Compound & Case & Method & Remark & Result \\
\hline
interstitial carbon in a monoclinic ZrO2(010) stack between TiN(001) electrodes, enriched by 5.5 O per nm² & 1.3 Å from the outermost atomic plane of the electrode at interface 1, 9.2×10¹³ cm⁻² & HSE06 & one site in one model; not checked against measurements & formation energy at the electrode's Fermi level (against graphite) 2.15 eV \\
amorphous In-Zn mixed oxide with a molar In-to-Zn ratio of 2:1 & In atom (bonded to 5 O; 3.55 Å from the defect) at an O vacancy holding one H (charge +1; as H on metal; the missing O was bonded to 3 In; nearest metals In at 1.8 Å, In at 2.1 Å, In at 3.5 Å, In at 3.6 Å and In at 3.6 Å) & r²SCAN & not checked against measurements; a learned potential made the glass; includes a lasting rearrangement of the glass; without the cell's charged background, about 0.2 eV higher per unit of positive charge; with the core hole its sign may differ & initial-state In 1s binding-energy shift (relative to its element's mean in the defect-free film) 0.32 eV; initial-state In 1s binding-energy shift (relative to the same atom without the defect) 0.02 eV \\
CsCl-type RuAl(110) / one sheet of h-BN / CsCl-type RuAl(110) junction & bottom→top, matched at 5:12:5 surface cells, ≤ 1.4% strain, relative twists 5° then 5° between adjacent close-packed rows, zigzag edge direction of the sheet & LDA + Landauer transport & the same calculation in r2SCAN missed its lab check on sharp joins of pure metals; an idealized interface; a layer is distorted or partly rebuilt; its magnetic state is unsure & specific resistance of one spin channel alone (spin up) 10.2 fΩ m²; specific resistance of one spin channel alone (spin down) 10.2 fΩ m² \\
amorphous Al2O3 with 7.2 OH per nm² & bis(ethylbenzene)molybdenum adsorbed on a full inhibitor layer of ethanol (bound by EtOH + OH* → C2H5O* + H2O; 5.4 per nm²), less one molecule per cell,, 1.11 nm² cell & r2SCAN+rVV10 & crowded by its periodic images; one patch of a glass that a learned potential made; the slab has a lower form & shortest distance from the molecule's H to the surface's Al 2.84 Å; height of the precursor's Mo above the undisturbed layer's top heavy atom 1.3 Å; net Bader charge of the adsorbed molecule 0.02 e \\
gaseous TaCl3(NH2) & name: amidotrichlorotantalum & ωB97M-V//ωB97X-D3(BJ) & - & change in the cation's energy on relaxing from the neutral's geometry -0.42 eV \\
the reaction RuI* → Ru* + I* on Ru/Si-terminated CsCl-type RuSi(110) & - & r2SCAN+rVV10//rev-vdW-DF2 & this method puts whole depositions too far uphill & reaction energy (each species adsorbed separately) 0.35 eV \\
CH3Br/Al3Sc(111) with mixed Al/Sc termination & - & rev-vdW-DF2 & - & zero-point energy change on adsorption 0.01 eV; net Bader charge on the adsorbate -0.09 e; work function change on adsorption (one adsorbate per 1.16 nm²) -0.52 eV; highest harmonic wavenumber of the adsorbate 3102 cm-1 \\
Cu adatom on Cu(100), 1.5% biaxial tension & - & transition-state theory on r2SCAN+rVV10 & not checked against measurements & rate per path of hopping in the easiest direction (25 °C) 29 s⁻¹; rate per path of hopping in the easiest direction (100 °C) 5000 s⁻¹; rate per path of hopping in the easiest direction (250 °C) 1.8e+06 s⁻¹; rate per path of hopping in the easiest direction (400 °C) 4.5e+07 s⁻¹ \\